Simulation summary

Formula; Space group; System; measured; Method; Remark; Result
monoclinic WReS3Se; Cm; sheet, number of layers: 3; -; r2SCAN; -; density of electronic states g(E) within roughly 0.2 eV on either side of the Fermi level 0.458 states/eV per atom
Pt2AuSn4; -; (0001) film, about 9 Å thick (on the ordered crystal's own axes), with Al for the outermost Sn; -; MVS; -; work function Φ 4.54 eV
trigonal Zr4V2C3N3; P3m1; Co substitutional on vanadium (Co_V) (next to 6 N), 1-in-6 replacement; -; HSE06; -; maximum atom-resolved spin moment 2.179 μB
monoclinic NaSbS2 (001) surface; -; film thickness 8.5 Å; -; HSE06; -; EA 3.68 eV
TaV3Te8; R-3m; sheet, 2 layers; -; r2SCAN+D3(BJ); -; magnetic moment per atom 0.39 μB per atom
tetragonal TaRu2; I41/amd; -; -; PBEsol; -; "elastic stiffness coefficient c33 402.4 GPa; elastic stiffness coefficient c44 125.8 GPa; Poisson's ratio (Hill) 0.326; speed of sound (longitudinal, polycrystalline) 5.527 km/s; transverse acoustic velocity v_T in polycrystalline form 2.811 km/s; θ_D from the mean sound velocity 382.6 K"
kesterite Cu2ZnGeS4; -; Ni substitutional on Ge (NiGe), 1-in-5 replacement; -; r2SCAN; -; "total spin magnetic moment of the cell 2 μB; maximum atom-resolved spin moment 1.271 μB"
orthorhombic MgSnO2; Pmm2; Ge substitutional on Sn (GeSn) (site 1 of 2), 1-in-6 replacement; -; HSE06; -; "calculated largest energy gap near the Fermi level 1.991 eV; calculated energy gap between occupied and unoccupied states 1.991 eV"
hexagonal MnS2; P63mc; sheet, number of layers: 2; -; r2SCAN+rVV10; -; IP 5.98 eV
LiBeAs; P63mc; -; -; MACE-MPA-0 (machine-learned potential); -; bulk modulus B 79 GPa
rhombohedral TiTaNb2C3 (11-20) surface; R3m; film thickness 4.7 Å; -; HSE03; -; calculated electronic band gap 0.00 eV
monoclinic BaTa2S6; C2/m; -; -; optB88-vdW; -; electron effective mass 0.72 m0
orthorhombic Zn3S2Se (110) surface; Cmc21; film thickness 11.3 Å; -; vdW-DF2; doubtful: it includes the strain energy of another functional's geometry; specific surface energy 0.41 J m-2
HfGa2Al3; P-4m2; -; -; PBEsol; -; density of electronic states g(E) within roughly 0.4 eV on either side of the Fermi level 0.395 states/eV per atom
Ca2Ga3Al; -; (010) film, ≈9-Å-thick layer with the outermost Al substituted by Ge, indices in the ordered crystal's lattice basis; -; HSE06; -; calculated electronic band gap 0.00 eV
Au4InGa2; -; (10-11) film, ≈11-Å-thick layer with the outermost Ga substituted by Si, indices in the ordered crystal's lattice basis; -; PBEsol; -; work function Φ 4.58 eV
Ba3Cr2O8; R-3m; La substituting for Ba (6-fold site), 1 in 6; -; r2SCAN; -; "spin polarization near the Fermi level 99.97 %; total spin magnetic moment of the cell 5 μB; maximum atom-resolved spin moment 1.247 μB"
monoclinic Pd5Au2Zn2 (010) surface; C2/m; film thickness 7.9 Å; -; PBEsol; doubtful; density of electronic states g(E) within roughly 0.2 eV on either side of the Fermi level 0.473 states/eV per atom
tetragonal V3FePt12; P4/mmm; -; -; MACE-MPA-0 (machine-learned potential); -; E_f -0.39 eV/atom
LiAs; P21/c; (100) surface, 10.2 Å film; -; HSE06; -; calculated electronic band gap 1.38 eV
monoclinic CdGePAs (010) surface; Cc; film thickness 12.4 Å; -; PBEsol+D3(BJ); -; IP 5.18 eV
SrCaAuAg; F-43m; -; -; MS0; -; "density of electronic states g(E) within roughly 0.2 eV on either side of the Fermi level 0.648 states/eV per atom; avg. Fermi velocity v_F 6.683 10⁵ m/s"
GaAl3Sb4; Pmm2; Te substituting for Sb (next to 3 Al and 1 Ga), 1 in 16; -; r2SCAN+D3(BJ)-ATM; -; substitution energy 0.69 eV
MgY2Ag; Fm-3m; Au substituting for Ag, 1 in 8; -; r2SCAN; -; density of electronic states g(E) within roughly 0.4 eV on either side of the Fermi level 0.862 states/eV per atom
cubic RuAl12 (001) surface; Im-3; film thickness 3.7 Å; -; r2SCAN+rVV10; -; specific surface energy 1.35 J m-2
InSnVBr6; P312; Hg substituting for In, 1 in 6; -; r2SCAN50; doubtful; "calculated largest energy gap near the Fermi level 2.306 eV; calculated energy gap between occupied and unoccupied states 2.306 eV"
tetragonal ScAg8; I4/mmm; -; -; r2SCAN+SOC; -; atomic volume 17.7 Å^3/atom
monoclinic YMoN3 (110) surface; P21/m; film thickness 6.0 Å; -; HSE06; -; EA 3.45 eV
Ti3CuAl2; P2/m; Ni substituting for Cu, 1 in 4; -; PBEsol; -; density of electronic states g(E) within roughly 0.4 eV on either side of the Fermi level 0.986 states/eV per atom
tetragonal KNbO3; -; Ge substitutional on Nb (GeNb), 1-in-8 replacement; -; PBEsol; doubtful; substitution energy 6.09 eV
half-Heusler MnPtSn; F-43m; -; saturation moment per atom 1.17 μB (ground state); r2SCAN+rVV10; -; magnetic moment per atom 1.33 μB per atom
orthorhombic VCr3Fe5; Imm2; -; -; PBEsol; -; atomic volume 11.1 Å^3/atom